DFT results

Task: estimate the DFT (r2SCAN) result for the Sc$_\text{Ga}$ defect in hexagonal GaN (charge state q = 0).
Answer: distance from Sc to N (the 3 nearest N) 2.06 Å, stretching force constant between Sc and N (the 3 nearest N) 10.1 eV/Å², distance from Sc to N (the 4th nearest N) 2.08 Å and stretching force constant between Sc and N (the 4th nearest N) 9.1 eV/Å²